Simulation summary

HSE06 gives MgIrAl2 [P42/mnm] a mass per unit volume of 6.30 g/cc and a formation energy ΔEcp relative to the most competing phases of 18 meV per atom.
r²SCAN gives CaMgAlSiP [#156] a mass per unit volume of 2.35 g/cc, a formation energy ΔEcp relative to the most competing phases of 23 meV per atom and a crystal binding energy relative to isolated atoms of 3.82 eV per atom.
r²SCAN predicts that BAsO3 [#9] has a mass per unit volume of 3.12 g/cc and a crystal binding energy relative to isolated atoms of 5.39 eV per atom.
r²SCAN+U+rVV10 predicts that vanadium dioxyfluoride [#12] has a mass per unit volume of 3.45 g/cc and a formation energy ΔEcp relative to the most competing phases of 11 meV per atom.
r²SCAN predicts that FeNiSi4 [P4/mmm] has a mass per unit volume of 4.93 g/cc, a formation energy ΔEcp relative to the most competing phases of 29 meV per atom, a crystal binding energy relative to isolated atoms of 4.95 eV per atom and a total DOS at the Fermi energy of 0.34 per eV per atom.
r²SCAN gives MnSiP5 [#12] a mass per unit volume of 3.74 g/cc, a formation energy ΔEcp relative to the most competing phases of 35 meV per atom and a crystal binding energy relative to isolated atoms of 3.81 eV per atom.
r²SCAN gives Li2BeZnAs2 [#122] a mass per unit volume of 4.20 g/cc and a crystal binding energy relative to isolated atoms of 2.92 eV per atom.
r²SCAN+rVV10 gives NaBaTiTaO6 [R3m] a mass per unit volume of 6.46 g/cc, a formation energy ΔEcp relative to the most competing phases of 29 meV per atom and a crystal binding energy relative to isolated atoms of 6.55 eV per atom.
r²SCAN+rVV10 gives BiTaSe2 [#187] a mass per unit volume of 9.51 g/cc, a formation energy ΔEcp relative to the most competing phases of 34 meV per atom, a crystal binding energy relative to isolated atoms of 4.74 eV per atom and a total DOS at the Fermi energy of 0.28 per eV per atom.
r²SCAN+rVV10 gives Ba2PdTiO5 [#123] a mass per unit volume of 6.70 g/cc, a formation energy ΔEcp relative to the most competing phases of -3 meV per atom and a crystal binding energy relative to isolated atoms of 5.90 eV per atom.
PBEsol gives ZnIn22SnO32 [P-42m] a mass per unit volume of 6.79 g/cc, a formation energy ΔEcp relative to the most competing phases of 83 meV per atom and a total DOS at the Fermi energy of 0.13 per eV per atom.
r²SCAN gives NaNb3O6F3 [#5] a mass per unit volume of 4.15 g/cc, a crystal binding energy relative to isolated atoms of 6.08 eV per atom and a total DOS at the Fermi energy of 0.195 per eV per atom.